DFT results

Crystal & Space group & Case & Functional & Result & lab value \\
\hline
WFe2Ni & P4/mmm, No. 123 & - & DFT (PBEsol) & a 3.609 Å; c-axis length 3.517 Å; ρ_calc 12.84 g cm⁻³; mean distance to the closest neighbouring atom 2.519 Å; d_min(Fe–first shell) 2.519 Å; distance from iron to the furthest atom in its first coordination sphere 2.552 Å & - \\
LaAu2Li2 & I4/mmm, No. 139 & - & r2SCAN meta-GGA & a 4.013 Å; c-axis length 13.15 Å; ρ_calc 8.576 g cm⁻³; mean distance to the closest neighbouring atom 2.810 Å; d_min(Li–first shell) 2.715 Å; distance from lithium to the furthest atom in its first coordination sphere 2.838 Å & - \\
TeSe2 & R-3m, No. 166 & - & r2SCAN+D3(BJ) & a 3.938 Å; c-axis length 36.89 Å; ρ_calc 5.744 g cm⁻³; mean distance to the closest neighbouring atom 2.817 Å & - \\
tellurium & P3121, No. 152 & -1.2% uniaxial strain along [0001] & HSE06 hybrid DFT & a 4.698 Å; c-axis length 5.732 Å; ρ_calc 5.802 g cm⁻³; mean distance to the closest neighbouring atom 2.788 Å; d_min(Te–first shell) 2.788 Å; distance from tellurium to the furthest atom in its first coordination sphere 2.788 Å & unstrained Te (metallic, P3121): density = 6.25 g/cm³ (293 K); unstrained Te (α (γSe type), P3121): a = 4.457, c = 5.926 Å (298 K) \\